Calculated properties

Task: estimate the r2SCAN result for Zn diffusing by the vacancy mechanism in OsAl in Pm$\bar{3}$m (replacing osmium, with an osmium-site vacancy as its partner).
Answer: Bader charge of Zn (at the transition state) -0.29 e, magnetic moment of Zn (at the transition state) 0 μB, relaxation volume (at the transition state) 4.0 Å³, shortest Zn-Al distance (at the transition state) 2.65 Å and shortest Zn-Os distance (at the transition state) 2.90 Å

Task: estimate the LDA result for a bilayer of GaSe-type GaInS2 (S-Ga-In-S from the bottom) on ZrS2 sliding from AbC AbbA to AbC BccB stacking (sites lettered from the bottom, anions in capitals, strained to a common lattice) (remark: not checked against measurements).
Answer: peak interlayer shear stress (out of AbC AbbA stacking) 530 MPa

Q: What does HSE06 give for a near-interface Si vacancy in SiO$_2$/Si$_{0.75}$Ge$_{0.25}$(110) with the Si$_{0.75}$Ge$_{0.25}$ strained to match Si (distance into Si$_{0.75}$Ge$_{0.25}$ from interface 1: 0.8 Å, first coordination shell of 1 O and 3 Si) (remark: one site in one model; includes a wider rearrangement of the stack; not converged with the cell's size; a charge may be bound only by the small cell; this method missed its lab check)?
A: The effective correlation energy U (charge +1) is 0.28 eV.

Task: estimate the PW6B95-D3(BJ)//ωB97X-D3(BJ) result for the product complex of the gas-phase ligand exchange TiCpCl3 + AlH3 → TiHCl3 + AlH2Cp (singlet) (remark: not checked against measurements).
Answer: enthalpy at 298 K relative to the separated reactants -3.9 kJ/mol

Task: estimate the r²SCAN+rVV10//rev-vdW-DF2 result for the reaction ScI3* + SiCl3* → ScI2* + SiCl3I* on Sc/Si-terminated ScSi(010) (axes c < a < b) (remark: the same calculation in rev-vdW-DF2 missed its lab check; close to its periodic image, so may depend on the cell's size; only an estimate, as no saddle converged; a reactant or product has no intact minimum; further bonds break past the saddle).
Answer: activation barrier from the separately adsorbed reactants 0.75 eV

Task: estimate the rev-vdW-DF2 result for decomposition of SiH$_2$Cl$_2$* to SiH$_2$Cl* + Cl* on Ru/Si-terminated RuSi(110) in the CsCl structure type, preloaded with 12.3 O/nm² (supercell area of 0.97 nm²) (remark: this method missed its lab check on clean surfaces' barriers; the layer has a lower arrangement that the search missed; the surface itself rearranges; the layer rearranges into a higher form than its reference, and a lower one may exist; the search may have missed a lower arrangement of the layer; may include a further rebuilding of the surface; only an estimate, as no saddle converged).
Answer: energy of the transition state relative to the gas-phase reactant 1.66 eV

Task: estimate the r2SCAN result for an O atom (bonded to 3 In and 1 Ga at 1.85 to 2.36 Å) in amorphous ternary oxide containing indium and gallium in a mole ratio of 3 to 1 (melt-quench model no. 8, without defects) (remark: such values missed their lab check; a learned potential made the glass).
Answer: quadrupole coupling C_Q of ¹⁷O -2.62 MHz and field-gradient asymmetry η 0.65

Task: estimate the HSE06 on r²SCAN geometries result for an In atom (with a share of the trapped electrons; neighbours O at 2.06, 2.14 and 2.15 Å; nearest metal In at 2.84 Å; 1.44 Å from the defect) at an O vacancy (charge 0; the missing O was bonded to 3 In; nearest metals In at 1.4 Å, In at 2.1 Å, In at 2.2 Å, Ga at 3.1 Å and Zn at 3.3 Å) in amorphous In-Ga-Zn oxide (In:Ga:Zn = 2:3:1) (remark: such values missed their lab check, which had only other elements; a learned potential made the glass).
Answer: quadrupole coupling C_Q of ¹¹⁵In -210 MHz and field-gradient asymmetry η 0.08

Q: What does RPBE//r²SCAN+rVV10 give for the reaction O-H* + O-SiH3* → (O)2SiH2* + H2 (later ligand exchange; following O-H* + SiH3(NiPr2) → O-SiH3* + HNiPr2; the grafted Si is bonded to one O of the surface) on α-cristobalite SiO2(101) with 4.9 single silanols per nm² (1.63 nm² cell) (remark: not checked against measurements)?
A: The reaction energy (to the separated products) is -0.62 eV, the reaction energy (to the adsorbed products, before desorption) is -0.55 eV and the desorption energy of the gaseous product is -0.06 eV.

Q: What does HSE06 give for an O interstitial near where HfO$_2$ meets the (0001) face of GaN (4.4 Å into amorphous HfO$_2$ from interface 2 (N face, (000$\bar{1}$), of GaN against HfO$_2$), bonded to 3 Hf + 1 O at charge 0 and to 4 Hf at charge -2) (remark: one site in one model; includes a wider rearrangement of the stack; not converged with the cell's size; this method missed its lab check; includes rebonding)?
A: The mass-weighted displacement ΔQ between the charge states (0/-2) is 49.2 amu^½ Å.

Task: estimate the r²SCAN+rVV10 result for a short-circuited NbN(111)/HfO$_2$(001)/NbN(111) capacitor with a polar Pca2_1 film and N-terminated electrodes (t$_{FE}$ = 8 cation layers, B1-NbN strained to the FE lattice, abrupt monodomain model, P vs. cubic fluorite) (remark: this method missed its lab check; an electrode reconstructed; includes any change in the interface's bonding).
Answer: change in the electron barrier on polarization switching (pointing away from the electrode minus toward it) -1.46 eV and effective screening length -0.093 Å

Q: What does r2SCAN give for a missing Cd atom neighboring a F substitutional on Te in CdTe (charge -1, Cs symmetry, atom: the defect's F, with 2 Cd as neighbours)?
A: The single-atom (Einstein) wavenumber (stiffest axis, with all other atoms held) is 336 cm-1, the single-atom (Einstein) wavenumber (middle axis, with all other atoms held) is 164 cm-1 and the single-atom (Einstein) wavenumber (softest axis, with all other atoms held) is 116 cm-1.

Q: What does r²SCAN+rVV10 give for the reaction S-S + NH3 → S-NH2 + H-S of one molecule with one S-S bond in GeS$_2$ glass (at one 2.05 Å bond picked for a low transition state and for a low product, with the attacked S bonded to 1 S and 1 Ge, and the leaving S to 1 S and 1 Ge at an angle of 104° to the bond) (remark: a learned potential made the glass)?
A: The calculated gap of the cell at Γ (before the molecule comes) is 1.50 eV, the calculated gap of the cell at Γ (with the molecule beside it, before it reacts) is 1.72 eV, the calculated gap of the cell at Γ (at the transition state) is 1.51 eV and the calculated gap of the cell at Γ (in the product) is 1.85 eV.

Task: estimate the r2SCAN result for an O atom (bonded to 3 In at 2.04 to 2.10 Å) in amorphous phase of In-Ga-Zn-O with 3:1:1 cation stoichiometry (melt-quench model no. 6, without defects) (remark: such values missed their lab check; a learned potential made the glass).
Answer: quadrupole coupling C_Q of ¹⁷O 5.47 MHz and field-gradient asymmetry η 0.21

Task: estimate the harmonic transition-state theory on r²SCAN+rVV10//rev-vdW-DF2 result for the reaction chd* → cyclo[CH2CHCHCHCHCH]* + H* on Rh(111) precovered with 1.9 acac per nm² (1.57 nm² cell, acac: acetylacetonate, chd: 1,3-cyclohexadiene) (remark: the same calculation in rev-vdW-DF2 missed its lab check on clean surfaces' barriers; any barrier to entering the layer is left out; the slab's lower magnetic state isn't used; may be too fast, as any rise to the separated fragments isn't counted).
Answer: log10 of the reaction probability per collision from the gas (300 °C, if the layer doesn't block it) 0.0

Q: What does binary-encounter-Bethe (BEB) theory on G0W0 levels//ωB97X-D3(BJ) give for gaseous Hf(OH)4 (name: tetrahydroxohafnium) (remark: not checked against measurements)?
A: The peak total electron-impact ionization cross section is 12.8 Å² and the electron energy at the peak of the ionization cross section is 88 eV.

Task: estimate the r²SCAN+rVV10 result for the reaction W-O + H2 → W-H + H-O of one molecule with one W-O bond in WO$_3$ glass (at one typical W–O bond of length 1.69 Å, with 5 O on the attacked W and 1 W on the leaving O) (remark: barely checked against measurements; a learned potential made the glass; its cells are open ones, with large voids; probably about 0.2 eV too low, to judge by coupled cluster on molecules; the search is unsure in glasses with a metal; reducing the cations instead may be far more favourable; the attacked bond doesn't fully break).
Answer: transition-state energy (relative to the free gas and the empty glass) 1.74 eV and activation barrier (from the molecule's lowest state beside the bond) 1.82 eV

Q: What does transition-state theory on ωB97M-V//r²SCAN+rVV10 give for the ligand transfer F* + SiCl2(CH3)2 → Cl* + SiFCl(CH3)2, which hands Cl to a top Hf atom (originally bonded to 6 F) on ($\bar{1}$11) facet of HfF$_4$ (1.78 nm² supercell) (remark: r2SCAN+rVV10 missed its lab check on barriers)?
A: The log10 of the rate of crossing the barrier in s⁻¹ (from the gas at 1 Torr, per free site, 150 °C) is 0.2, the log10 of the rate of crossing the barrier in s⁻¹ (from the gas at 1 Torr, per free site, 250 °C) is 0.1, the log10 of the rate of crossing the barrier in s⁻¹ (from the gas at 1 Torr, per free site, 350 °C) is 0.0, the log10 of the rate constant of crossing the barrier in s⁻¹ (from the adsorbed state, 150 °C) is 6.2, the log10 of the rate constant of crossing the barrier in s⁻¹ (from the adsorbed state, 250 °C) is 7.3 and the log10 of the rate constant of crossing the barrier in s⁻¹ (from the adsorbed state, 350 °C) is 8.0.

Q: What does harmonic transition-state theory on optB88-vdW//rev-vdW-DF2 give for dissociation of adsorbed CH$_3$NH into adsorbed CH$_3$ and NH on the Al-terminated (110) surface of D0₂₃ ZrAl$_3$ (remark: the same calculation in rev-vdW-DF2 missed its lab check on barriers)?
A: The log10 of the forward rate constant in s⁻¹ (200 °C) is -6.8, the log10 of the forward rate constant in s⁻¹ (300 °C) is -3.1, the log10 of the forward rate constant in s⁻¹ (400 °C) is -0.6 and the log10 of the backward rate constant in s⁻¹ (300 °C, per site at unit coverages) is -7.7.

Task: estimate the r²SCAN+rVV10 result for the reaction SiH3* → SiH2* + H* (decomposition of an adsorbed fragment; the group's H moves to a surface Si atom that is bonded to its site) at the two atoms of one dimer (Si-SiH3 and bare Si) on 3C-SiC(001)-2x1, H-covered except at the site (1.52 nm² supercell) (remark: this method missed its lab check on barriers).
Answer: activation barrier 1.12 eV and reverse barrier 1.08 eV

Task: estimate the HISS result for interstitial hydrogen in amorphous tin zinc oxide (Sn:Zn = 1:1) (S2 (155-atom structural model)) (remark: a learned potential made the glass; not checked against measurements).
Answer: transition level below conduction band (+1/-1, between each charge's most stable site) -0.25 eV

Q: What does r²SCAN (VASP) give for P substituting for Se at the I2 intrinsic stacking fault on (0001) in CdSe in P6$_3$mc (q = -1)?
A: The Bader charge of P (on the site nearest the fault plane) is -0.8 e, the shortest P-Cd distance (on the site nearest the fault plane) is 2.482 Å, the displacement of P off its site (on the site nearest the fault plane) is 0.01 Å, the Bader charge of P (far from the fault) is -0.8 e, the shortest P-Cd distance (far from the fault) is 2.482 Å and the displacement of P off its site (far from the fault) is 0.01 Å.

Task: estimate the HSE06 result for a Cr substitutional on Ti in rutile (TiO$_2$) (charge 0, spin 1, about C2 symmetry, nucleus: Ti with 6 O at 1.92 to 2.05 Å, 3.52 Å from the atom with the most spin, mean of 4 alike) (remark: hardly checked against measurements for such a metal).
Answer: principal ⁴⁷Ti hyperfine value (smallest in size) -0.41 MHz, principal ⁴⁷Ti hyperfine value (middle in size) -0.50 MHz, principal ⁴⁷Ti hyperfine value (largest in size) -0.96 MHz and core-polarization part of the isotropic ⁴⁷Ti hyperfine coupling 0.20 MHz

Task: estimate the LDA result for Al,H-codoped polar orthorhombic Hf$_{0.5}$Zr$_{0.5}$O$_2$ (Pca2₁) with Al on 3.12% of cation sites and H on 1.56% of anion sites (fully relaxed, single Zr$_{16}$Hf$_{15}$AlO$_{63}$H SQS) (remark: not checked against measurements).
Answer: calculated band gap (counting any defect levels) 3.95 eV